Simulation summary

r2SCAN+rVV10 run on SiPCl (P3m1) finished: electron density-of-states effective mass = 2.67 m₀, electron effective mass in the lightest direction = 0.23 m₀, electron effective mass in the heaviest direction = 5.98 m₀, energy separation to the next conduction band at the CBM = 0.96 eV, valence-band DOS effective mass = 1.45 m₀, hole effective mass in the lightest direction = 0.70 m₀
r2SCAN+rVV10 run on half-Heusler LuPtSb (F-43m) finished: electron density-of-states effective mass = 0.04 m₀, electron effective mass in the lightest direction = 0.05 m₀, electron effective mass in the heaviest direction = 0.05 m₀, energy separation to the next conduction band at the CBM = 1.48 eV, valence-band DOS effective mass = 0.77 m₀, hole effective mass in the lightest direction = 0.21 m₀